First-principles data

We ran GGA-PBEsol on the (001) face of MgGaAs (C2, No. 5) (film thickness 22.5 Å) and found that its electron affinity is 3.24 eV.
When BaAgAlGe2 (I-4m2, No. 119) is calculated with DFT-LDA, the theoretical band gap is 0.00 eV.
We ran BEEF-vdW on Pd3AgHg3 (C2/m, No. 12) and found that its volume is 18.9 Å³ per atom.
We ran r²SCAN on the (010) face of Hf3RhCo2 (Cmmm, No. 65) (film thickness 13.4 Å) and found that its density of states within about 0.2 eV of the Fermi level is 0.819 states/eV per atom.